r2SCAN with half a core hole predicts that an O atom (neighbours Zn at 1.91 Å (which has 4 O), Zn at 2.06 Å (5 O), In at 2.09 Å (5 O), In at 2.28 Å (6 O)) in InGaZnO4 in the amorphous state (non-defective cell, melt-quench realization 6, spectrum broadened by 1 eV, photon energies calibrated using the experimental ZnO peak) (remark: such values missed their lab check; a learned potential made the glass) has a X-ray absorption peak energy E_p (O K edge, 5th of 5 peaks) of 544.7 eV.
scalar-relativistic LDA gives an isolated neutral Br–Zr atom pair (state: lowest found, energy reference: free atoms) (remark: not checked against measurements) an interaction potential at an internuclear distance of 1.3 Å of 50.86 eV, an interaction potential at an internuclear distance of 1.4 Å of 32.45 eV, an interaction potential at an internuclear distance of 1.5 Å of 19.72 eV, an interaction potential at an internuclear distance of 1.6 Å of 11.08 eV, an interaction potential at an internuclear distance of 1.8 Å of 1.244 eV and an interaction potential at an internuclear distance of 2 Å of -3.083 eV.
LDA gives wurtzite AlN with 8.33% Zn and 8.33% Ge on the cation sublattice (unstressed, disorder represented by a single Al40Zn4Ge4N48 quasirandom cell) a stiffened longitudinal acoustic velocity along c of 10.11 km s⁻¹.
r2SCAN+rVV10 predicts that one CO2 molecule in normal-density amorphous SiO2 generated by bond switching (single-cell bottleneck in a ring containing 7 silicon and 7 oxygen atoms, center-to-nearest-atom distance 2.04 Å in the pristine glass, closest approach 2.38 Å between C and O, evaluated at the transition state) (remark: the glass is a bond-switching model) has a guest harm. vib. freq. (7th highest, glass fixed) of 150 cm⁻¹ and a guest harm. vib. freq. (8th highest, glass fixed) of 120 cm⁻¹.